First-principles data

Within r²SCAN+rVV10, the reaction O-Hf(OiPr)3* → O-HfH(OiPr)2* + Me2C=O (β-hydride elimination; following O-H* + Hf(OiPr)4 → O-Hf(OiPr)3* + iPrOH; the grafted Hf is bonded to one O and one OH of the surface) on low-cristobalite SiO2(101) carrying 4.9 single (Q³) SiOH groups per 100 Å² (1.63 nm² cell) (remark: not checked against measurements) is found to have an activation energy Ea of 1.67 eV, a backward activation energy from the adsorbed product complex of 0.01 eV and an overall Ea (max. rise from any state to a later state, incl. desorption) of 2.77 eV.